Computed values

rhombohedral Pr$_2$IrPt$_3$ (R-3m); r²SCAN; Allen-Dynes logarithmic average frequency ω$_{ln}$ calculated with the r2SCAN functional: 10.4 meV; defect-free London length λ$_L$ with the r2SCAN functional: 60 nm; r2SCAN superconducting coherence length in the clean limit: 116 nm; relative spread of the superconducting gap Δ$_k$ across the Fermi surface in r2SCAN: 45 %; electron–phonon coupling constant times mean square phonon energy in r2SCAN: 93 meV²
Ti$_2$AlC MAX phase; r²SCAN; Allen-Dynes logarithmic average frequency ω$_{ln}$ calculated with the r2SCAN functional: 35.2 meV; electron–phonon coupling constant times mean square phonon energy in r2SCAN: 291 meV²
orthorhombic MgPd$_2$ (Pnma); r²SCAN; Allen-Dynes logarithmic average frequency ω$_{ln}$ calculated with the r2SCAN functional: 13.5 meV; electron–phonon coupling constant times mean square phonon energy in r2SCAN: 28 meV²
tetragonal Nb$_2$Mn (I4/mmm); r²SCAN; Allen-Dynes logarithmic average frequency ω$_{ln}$ calculated with the r2SCAN functional: 21.3 meV; electron–phonon coupling constant times mean square phonon energy in r2SCAN: 148 meV²
tetragonal Nb$_2$Si (I4/mcm); r²SCAN; Allen-Dynes logarithmic average frequency ω$_{ln}$ calculated with the r2SCAN functional: 18.1 meV; defect-free London length λ$_L$ with the r2SCAN functional: 71 nm; r2SCAN superconducting coherence length in the clean limit: 1041 nm; electron–phonon coupling constant times mean square phonon energy in r2SCAN: 189 meV²
Hf2TiNbGa2 (P-4m2); r²SCAN; Allen-Dynes logarithmic average frequency ω$_{ln}$ calculated with the r2SCAN functional: 14.8 meV; defect-free London length λ$_L$ with the r2SCAN functional: 60 nm; r2SCAN superconducting coherence length in the clean limit: 229 nm; relative spread of the superconducting gap Δ$_k$ across the Fermi surface in r2SCAN: 53 %; electron–phonon coupling constant times mean square phonon energy in r2SCAN: 189 meV²
cubic NbAl$_{12}$ (Im-3); r²SCAN; Allen-Dynes logarithmic average frequency ω$_{ln}$ calculated with the r2SCAN functional: 21.0 meV; defect-free London length λ$_L$ with the r2SCAN functional: 73 nm; r2SCAN superconducting coherence length in the clean limit: 36 nm; relative spread of the superconducting gap Δ$_k$ across the Fermi surface in r2SCAN: 26 %; electron–phonon coupling constant times mean square phonon energy in r2SCAN: 515 meV²
Nb2W3Mo4 (P-3m1); r²SCAN; Allen-Dynes logarithmic average frequency ω$_{ln}$ calculated with the r2SCAN functional: 21.8 meV; electron–phonon coupling constant times mean square phonon energy in r2SCAN: 143 meV²
β-V$_2$N (P-31m); r²SCAN; Allen-Dynes logarithmic average frequency ω$_{ln}$ calculated with the r2SCAN functional: 27.4 meV; defect-free London length λ$_L$ with the r2SCAN functional: 67 nm; r2SCAN superconducting coherence length in the clean limit: 252 nm; relative spread of the superconducting gap Δ$_k$ across the Fermi surface in r2SCAN: 72 %; electron–phonon coupling constant times mean square phonon energy in r2SCAN: 500 meV²